DD-PBE0 on HSE06 geometries predicts that N on B's site next to a vacancy of B in h-BN (P63/mmc) (at the measured lattice, charge -2, spin 1/2, about C1 symmetry, nucleus: B with 3 N at 1.43 to 1.47 Å, 2.46 Å from the atom with the most spin) has an isotropic ¹¹B hyperfine coupling constant of -2.00 MHz, an A_dip(¹¹B) (A∥ = A_iso + 2A_dip) of 0.67 MHz, a boron-11 quadrupole coupling constant (QCC) of 3.49 MHz and an atomic spin population (Voronoi partitioning) of 0.005 electrons. PBEsol on HSE06 geometries gives B on Si's site next to Cl on C's site in 4H-SiC (P63mc) (4H polytype, charge -1, spin 1/2, on the hexagonal site of C and the quasi-cubic site of Si, about C1 symmetry, nucleus: B with 3 C at 1.65 Å, part of the defect, 3.91 Å from the atom with the most spin) an isotropic ¹¹B hyperfine coupling constant of 1.69 MHz, an A_dip(¹¹B) (A∥ = A_iso + 2A_dip) of 0.40 MHz, a boron-11 quadrupole coupling constant (QCC) of 3.54 MHz and an atomic spin population (Voronoi partitioning) of 0.004 electrons.